- GeSi2N4 (space group Fd-3m): r2SCAN shear modulus 236 GPa, Young's modulus 558 GPa
- KClO3 phase II (space group R3m): r2SCAN shear modulus 12 GPa, Young's modulus 29 GPa
- Co₂MnO₅(OH) (space group No. 8): r2SCAN+rVV10 shear modulus 102 GPa, Young's modulus 259 GPa
- LiScSn (space group No. 216): r2SCAN shear modulus 36 GPa, Young's modulus 90 GPa
- La₄Ti₂ReO₁₂ (space group No. 148): r2SCAN+U shear modulus 70 GPa, Young's modulus 184 GPa
- Mn₄NiIr (space group No. 123): r2SCAN shear modulus 66 GPa, Young's modulus 169 GPa
- La₃Pt₂Au₃Bi (space group No. 189): PBEsol shear modulus 28 GPa, Young's modulus 75 GPa
- Sc₄MgFe₂Ni (space group No. 139): r2SCAN shear modulus 49 GPa, Young's modulus 121 GPa
- rocksalt LaP (space group No. 225): r2SCAN+rVV10 shear modulus 49 GPa, Young's modulus 121 GPa
- Ca3Ti2O6 (space group C2/m): r2SCAN+U shear modulus 73 GPa, Young's modulus 181 GPa
- CoPd₃Zn₄ (space group No. 139): r2SCAN shear modulus 56 GPa, Young's modulus 149 GPa
- MgCoNi (space group No. 74): r2SCAN shear modulus 63 GPa, Young's modulus 162 GPa